Calculated properties

Nb<sub>3</sub>C<sub>2</sub> [R-3c, #167] was studied in DFT-r2SCAN, where its average interband ε₂ between 800 and 2500 nm equals 30. Within DFT-r2SCAN, Ca3MgZn8 [R3m] is found to have a number of electrons in occupied 3d states per Zn atom of 10 and a zinc 3d band centre (filled states only, Fermi level at zero) of -7.45 eV.